Calculated properties

- gaseous PPhCl2, name: dichloro(phenyl)phosphine: ωB97X-D3(BJ) zero-point energy 2.612 eV
- amorphous form of InGaZnO$_4$, Ga atom (neighbours O at 1.79, 1.87 and 1.87 Å; nearest metal Zn at 2.76 Å; 1.72 Å from the defect) with the most spin in its sphere at an O vacancy (charge +1; the missing O was bonded to 2 Ga and 1 Zn; nearest metals Ga at 1.7 Å, Zn at 1.9 Å, In at 2.8 Å, Ga at 2.8 Å and In at 3.4 Å): DFT-r2SCAN (remark: a learned potential made the glass; this form is never the stable one in HSE06) net s spin on the atom (in its PAW sphere) 0.075 electrons, net p spin on the atom (in its PAW sphere) 0.109 electrons, net d spin on the atom (in its PAW sphere) 0.011 electrons
- alpha-quartz silica, N-Li pair (N$_{\mathrm{O}}$–Li$_{\mathrm{i}}$), charge 0, atom: Si with 1 N at 1.63 Å, 3 O at 1.63 to 1.69 Å and 1 Li at 2.52 Å, 1.6 Å from the defect: r2SCAN ΔSCF (remark: such values missed their lab check; the frozen core may make Si's shifts 10 to 20% too large) core-level Si 2p binding-energy shift (relative to the perfect crystal) -1.13 eV, initial-state part of the Si 2p shift (relative to the perfect crystal) -0.89 eV, final-state (screening) part of the Si 2p shift (relative to the perfect crystal) -0.24 eV
- SiH3F adsorbed on Co/Si-terminated CoSi(100): rev-vdW-DF2 (remark: this method missed its lab check; some starts fell apart, so it may be short-lived) adsorption energy (negative if bound) -1.16 eV, formation energy (against HF(g), SiH4(g) and H2(g)) -2.27 eV